DFT results

Calculations on Zn2CdMgS4 (P3m1, No. 156) (ε_[0001] = +1.5%, uniaxial) with MACE-MPA-0 (machine-learned potential) yield a strain energy Es of 1.415 meV/atom and a σ_uniaxial (tensile > 0) of 1.356 GPa. With rVV10, we obtain for VMoS4 (C2/m) a heat of formation of -0.84 eV/atom. Calculations on Sn2HgCdS4 (P3m1, No. 156) with optB88-vdW yield a heat of formation of -0.47 eV/atom. Calculations on FeTa2Zr (P4/mmm, No. 123) with DFT (PBE) yield an electronic density of states near the Fermi level (within about 0.2 eV) of 0.884 states/eV per atom, a Fermi velocity averaged over the Fermi surface of 3.600 10⁵ m/s, a spin polarization around the Fermi energy of 3.26 % and a largest local spin magnetic moment μ_spin of 0.910 Bohr magnetons. With DFT (PBE), we obtain for Al4YBN6 (P3m1, No. 156) (pressurized to 3 GPa) a relative volume variation of -1.663 %. Calculations on In3PAs2 (I-4m2, No. 119) with GFN1-xTB (tight binding) yield a lowest optical phonon frequency at Γ (imaginary shown as negative) of 23.54 cm-1. With DFT (PBEsol), we obtain for TiZrHfN3 (P3m1, No. 156) (ε_[11-20] = +0.8%, uniaxial) a mean transverse strain ε_trans of -0.210 %. Calculations on Al3YO6 (C2/m, No. 12) ((001) in-plane biaxial strain of -1.2%) with vdW-DF-cx (remark: doubtful) yield a hole effective mass (harmonic mean over directions) of 1.626 m₀. Calculations on RuMoWO9 (P4mm, No. 99) ((110) in-plane biaxial strain of +2%) with PET-OMat-S (machine-learned potential) yield a strain energy Es of 6.853 meV/atom and an average in-plane normal stress (+ tensile, − compressive) of 3.938 GPa. With DFT (PBE), we obtain for Mo2S3Se (P3m1) a calculated minimum direct band gap of 1.121 eV. Calculations on TaVGe4 (Pmc2_1, No. 26) with DFT (PBE) yield an electronic density of states near the Fermi level (within about 0.4 eV) of 0.575 states/eV per atom. With MACE-MPA-0 (machine-learned potential), we obtain for AgCo (Fdd2, No. 43) a maximum zone-centre vibrational frequency of the computational cell of 217.3 cm-1 and an energy per atom referenced to the P-6m2 atomic arrangement of -26.69 meV/atom. With WC, we obtain for GaK3Se3 (P2_1/c, No. 14) ((010) in-plane biaxial strain of -1.5%) a calculated minimum direct band gap of 2.231 eV. Calculations on Ag4NaAs2 (R-3m, No. 166) with SevenNet-0 (machine-learned potential) yield a cell volume per atom of 20.8 Å³ per atom. With DFT (PBEsol), we obtain for NaAg (Fd-3m) (on the lattice of NaIn) a calculated electronic band gap of 0.00 eV. With DFT (PBEsol), we obtain for ScBiO3 (Cm) a crystallographic density Dx of 7.284 g/cm³, an average nearest-neighbor distance of 2.119 angstrom, a unit-cell parameter a of 13.22 angstrom, a b of 3.309 angstrom, a cell length c of 7.042 angstrom and a β (conventional cell) of 116.6 degrees.